First-principles data

crystal, symmetry, theory, remark, result
S1 Se1 Sn1, Cm, PBE+D3(BJ), doubtful, hole effective mass mh* harmonically averaged over directions 0.907 mₑ
Ge1 In1 O7 Sc1 Si1, P1, r²SCAN, -, hole effective mass mh* harmonically averaged over directions 2.168 mₑ
Al2 Ge1 O6 Sn1, R3, LAK, -, hole effective mass mh* harmonically averaged over directions 1.676 mₑ
sulvanite-type copper tantalum sulfide, -, r²SCAN, -, hole effective mass mh* harmonically averaged over directions 0.821 mₑ
Hf2 O9 Sr3 Zr1, Cmmm, RPBE, doubtful, hole effective mass mh* harmonically averaged over directions 1.317 mₑ
Al2 Ga3 N6 Sc1, Cm, r²SCAN, -, hole effective mass mh* harmonically averaged over directions 1.520 mₑ
Ag6 As1 P1 S8, Pm, GGA-PBEsol, -, hole effective mass mh* harmonically averaged over directions 0.823 mₑ; mixing enthalpy with respect to Pmn21 Ag3PS4 and Pmn21 Ag3AsS4 1.183 meV/atom
Cs2 Hg2 S3 Se3 Y2, Cm, vdW-DF-cx, -, hole effective mass mh* harmonically averaged over directions 0.498 mₑ; mixing enthalpy with respect to Cmcm CsYHgSe3 and Cmcm CsYHgS3 10.12 meV/atom